[ωB97X-D3(BJ)] gaseous AsF5⁺, doublet, in loosely held pieces, cation of: arsenic pentafluoride: As partial atomic charge (Hirshfeld) = 0.99 e, least positive Hirshfeld partial charge among the fluorine atoms = -0.02 e, most positive fluorine Hirshfeld atomic charge = 0.08 e, Hirshfeld spin density on As = 0.00, lowest Hirshfeld spin population on a single F atom = 0.00, highest Hirshfeld atomic spin density on any F atom = 1
[ωB97X-D3(BJ)] gaseous AsOF, name: fluorooxoarsenic: As partial atomic charge (Hirshfeld) = 0.56 e, O partial atomic charge (Hirshfeld) = -0.35 e, F partial atomic charge (Hirshfeld) = -0.21 e
[ωB97X-D3(BJ)] gaseous As(SiH3)⁻, doublet, anion of: (silyl)arsenic: As partial atomic charge (Hirshfeld) = -0.64 e, summed Hirshfeld charge of the atoms in the silyl ligand = -0.37 e, Hirshfeld spin density on As = 0.87, Hirshfeld spin population (Nα − Nβ) of the SiH₃ moiety = 0.13
[ωB97X-D3(BJ)] gaseous As(vinyl)⁺, doublet, cation of: vinylarsenic: As partial atomic charge (Hirshfeld) = 0.68 e, vinyl group Hirshfeld charge = 0.33 e, Hirshfeld spin density on As = 0.93, net spin population on the vinyl moiety from Hirshfeld partitioning = 0.07
[ωB97X-D3(BJ)] gaseous As(O)H2⁻, singlet, anion of: dihydridooxoarsenic: As partial atomic charge (Hirshfeld) = -0.13 e, O partial atomic charge (Hirshfeld) = -0.63 e, Hirshfeld charge per H atom = -0.12 e
[ωB97X-D3(BJ)] gaseous AsF5⁻, doublet, anion of: arsenic pentafluoride: As partial atomic charge (Hirshfeld) = 0.41 e, least positive Hirshfeld partial charge among the fluorine atoms = -0.29 e, most positive fluorine Hirshfeld atomic charge = -0.24 e, Hirshfeld spin density on As = 0.51, lowest Hirshfeld spin population on a single F atom = 0.00, highest Hirshfeld atomic spin density on any F atom = 0.12
[ωB97X-D3(BJ)] gaseous As(SH)3⁺, doublet, cation of: tris(sulfanyl)arsine: As partial atomic charge (Hirshfeld) = 0.38 e, Hirshfeld fragment charge per hydrosulfido ligand = 0.21 e, Hirshfeld spin density on As = 0.40, Hirshfeld spin population on each sulfanyl ligand = 0.20
[ωB97X-D3(BJ)] gaseous AsO2Br, name: bromodioxoarsenic: As partial atomic charge (Hirshfeld) = 0.64 e, Hirshfeld charge per O atom = -0.33 e, Br partial atomic charge (Hirshfeld) = 0.03 e
[ωB97X-D3(BJ)] gaseous AsH2(CF3), name: (trifluoromethyl)arsine: As partial atomic charge (Hirshfeld) = 0.14 e, Hirshfeld charge per H atom = 0.00 e, net Hirshfeld charge on the CF3 ligand = -0.13 e
[ωB97X-D3(BJ)] gaseous As(tBu)Cl2⁺, doublet, cation of: (tert-butyl)dichloroarsine: As partial atomic charge (Hirshfeld) = 0.51 e, q_Hirshfeld(tBu) = 0.40 e, Hirshfeld charge per Cl atom = 0.04 e, Hirshfeld spin density on As = 0.49, Hirshfeld spin population on the tert-butyl ligand = 0.30, integrated spin density on each Cl atom (Hirshfeld partitioning) = 0.10
[ωB97X-D3(BJ)] gaseous AsOI⁻, doublet, anion of: iodooxoarsenic: As partial atomic charge (Hirshfeld) = -0.05 e, O partial atomic charge (Hirshfeld) = -0.49 e, I partial atomic charge (Hirshfeld) = -0.46 e, Hirshfeld spin density on As = 0.69, Hirshfeld spin density on O = 0.26, Hirshfeld spin density on I = 0.05
[ωB97X-D3(BJ)] gaseous AsOF3⁺, doublet, cation of: trifluorooxoarsenic: As partial atomic charge (Hirshfeld) = 0.99 e, O partial atomic charge (Hirshfeld) = 0.06 e, Hirshfeld charge per F atom = -0.02 e, Hirshfeld spin density on As = 0.06, Hirshfeld spin density on O = 0.93, integrated spin density on each F atom (Hirshfeld partitioning) = 0.02
[ωB97X-D3(BJ)] gaseous AsH2(OtBu)⁺, doublet, cation of: (tert-butoxy)arsine (remark: the ion is at best metastable): As partial atomic charge (Hirshfeld) = 0.59 e, charge from Hirshfeld population analysis on each terminal H bound to the central As = 0.09 e, OtBu Hirshfeld charge = 0.25 e, Hirshfeld spin density on As = 0.56, Hirshfeld spin density on each terminal H of the central As atom = 0.06, Hirshfeld spin density on the OtBu ligand = 0.31
[ωB97X-D3(BJ)] gaseous AsMe2(iPr)⁺, doublet, cation of: isopropyldimethylarsine: As partial atomic charge (Hirshfeld) = 0.51 e, net Hirshfeld charge of each methyl (CH3) ligand = 0.14 e, Hirshfeld charge on the isopropyl group = 0.22 e, Hirshfeld spin density on As = 0.71, Hirshfeld spin population per CH3 ligand = 0.09, Hirshfeld spin population on the isopropyl ligand = 0.11
[ωB97X-D3(BJ)] gaseous AsF4, name: arsenic tetrafluoride: As partial atomic charge (Hirshfeld) = 0.66 e, least positive Hirshfeld partial charge among the fluorine atoms = -0.18 e, most positive fluorine Hirshfeld atomic charge = -0.15 e, Hirshfeld spin density on As = 0.50, lowest Hirshfeld spin population on a single F atom = 0.04, highest Hirshfeld atomic spin density on any F atom = 0.21
[ωB97X-D3(BJ)] gaseous AsH2(OSiMe3), name: (trimethylsiloxy)arsine: As partial atomic charge (Hirshfeld) = 0.24 e, charge from Hirshfeld population analysis on each terminal H bound to the central As = -0.03 e, Hirshfeld charge on the trimethylsiloxo ligand = -0.19 e
[ωB97X-D3(BJ)] gaseous AsOCl3, name: trichlorooxoarsenic: As partial atomic charge (Hirshfeld) = 0.51 e, O partial atomic charge (Hirshfeld) = -0.38 e, Hirshfeld charge per Cl atom = -0.04 e
[ωB97X-D3(BJ)] gaseous AsI2⁻, singlet, anion of: arsenic diiodide (remark: a ground state's spin is unsure): As partial atomic charge (Hirshfeld) = -0.34 e, Hirshfeld charge per I atom = -0.33 e
[ωB97X-D3(BJ)] gaseous AsCl, name: arsenic monochloride: As partial atomic charge (Hirshfeld) = 0.13 e, Cl partial atomic charge (Hirshfeld) = -0.13 e, Hirshfeld spin density on As = 1.78, Hirshfeld spin density on Cl = 0.22
[ωB97X-D3(BJ)] gaseous AsO(OH), name: hydroxooxoarsenic: As partial atomic charge (Hirshfeld) = 0.51 e, charge from Hirshfeld population analysis on the lone O bound to the central As = -0.39 e, Hirshfeld (stockholder) charge of coordinated OH = -0.11 e
[ωB97X-D3(BJ)] gaseous AsH2⁻, singlet, anion of: arsenic dihydride: As partial atomic charge (Hirshfeld) = -0.78 e, Hirshfeld charge per H atom = -0.11 e
[ωB97X-D3(BJ)] gaseous AsH(CF3), name: hydrido(trifluoromethyl)arsenic: As partial atomic charge (Hirshfeld) = 0.15 e, H partial atomic charge (Hirshfeld) = -0.01 e, net Hirshfeld charge on the CF3 ligand = -0.14 e, Hirshfeld spin density on As = 0.91, Hirshfeld spin density on H = 0.02, Hirshfeld ρ_spin(CF3) = 0.07
[ωB97X-D3(BJ)] gaseous AsCl2(NHtBu)⁺, doublet, cation of: (tert-butylamino)dichloroarsine (remark: the ion is at best metastable): As partial atomic charge (Hirshfeld) = 0.48 e, least positive Hirshfeld partial charge among the chlorine atoms = -0.03 e, most positive chlorine Hirshfeld atomic charge = -0.02 e, Hirshfeld charge on the tert-butylamido ligand = 0.57 e, Hirshfeld spin density on As = 0.03, lowest Hirshfeld spin population on a single Cl atom = 0.00
[ωB97X-D3(BJ)] gaseous AsOCl3⁻, doublet, anion of: trichlorooxoarsenic: As partial atomic charge (Hirshfeld) = 0.35 e, O partial atomic charge (Hirshfeld) = -0.46 e, least positive Hirshfeld partial charge among the chlorine atoms = -0.33 e, most positive chlorine Hirshfeld atomic charge = -0.25 e, Hirshfeld spin density on As = 0.28, Hirshfeld spin density on O = 0.07
[ωB97X-D3(BJ)] gaseous AsH2(NHMe), name: (methylamino)arsine: As partial atomic charge (Hirshfeld) = 0.16 e, algebraically smallest Hirshfeld (stockholder) charge on one hydrogen atom bound solely to the central arsenic = -0.04 e, highest Hirshfeld atomic charge of a terminal hydrogen bound to the central arsenic = -0.02 e, Hirshfeld charge on the methylamido ligand = -0.10 e
[ωB97X-D3(BJ)] gaseous As(OH), name: hydroxoarsenic: As partial atomic charge (Hirshfeld) = 0.12 e, Hirshfeld (stockholder) charge of coordinated OH = -0.12 e, Hirshfeld spin density on As = 1.80, Hirshfeld spin population of the OH ligand = 0.20
[ωB97X-D3(BJ)] gaseous AsF3⁻, doublet, anion of: arsenic trifluoride: As partial atomic charge (Hirshfeld) = 0.09 e, least positive Hirshfeld partial charge among the fluorine atoms = -0.41 e, most positive fluorine Hirshfeld atomic charge = -0.27 e, Hirshfeld spin density on As = 0.83, integrated spin density on each F atom (Hirshfeld partitioning) = 0.06
[ωB97X-D3(BJ)] gaseous AsH2I, name: iodoarsine: As partial atomic charge (Hirshfeld) = 0.13 e, Hirshfeld charge per H atom = -0.01 e, I partial atomic charge (Hirshfeld) = -0.11 e
[ωB97X-D3(BJ)] gaseous As(SiH3)3⁻, doublet, anion of: tris(silyl)arsine: As partial atomic charge (Hirshfeld) = -0.29 e, least positive Hirshfeld charge on one silyl ligand = -0.39 e, most positive Hirshfeld charge on one silyl ligand = -0.15 e, Hirshfeld spin density on As = 0.30, lowest Hirshfeld spin population on one silyl ligand = 0.07, highest Hirshfeld spin population on one silyl ligand = 0.57
[ωB97X-D3(BJ)] gaseous AsOF2, name: difluorooxoarsenic: As partial atomic charge (Hirshfeld) = 0.59 e, O partial atomic charge (Hirshfeld) = -0.25 e, Hirshfeld charge per F atom = -0.17 e, Hirshfeld spin density on As = 0.31, Hirshfeld spin density on O = 0.56, integrated spin density on each F atom (Hirshfeld partitioning) = 0.07
[ωB97X-D3(BJ)] gaseous As(NMe2), name: (dimethylamido)arsenic (remark: a ground state's spin is unsure): As partial atomic charge (Hirshfeld) = 0.06 e, Hirshfeld charge of the dimethylamido group = -0.06 e, Hirshfeld spin density on As = 1.66, Hirshfeld α − β electron population of the N(CH₃)₂ fragment = 0.34
[ωB97X-D3(BJ)] gaseous AsHMe2⁺, doublet, cation of: dimethylarsine: As partial atomic charge (Hirshfeld) = 0.56 e, charge from Hirshfeld population analysis on the lone H bound to the central As = 0.08 e, net Hirshfeld charge of each methyl (CH3) ligand = 0.18 e, Hirshfeld spin density on As = 0.76, spin population (Hirshfeld) of the terminal hydrogen attached to the central arsenic = 0.04, Hirshfeld spin population per CH3 ligand = 0.1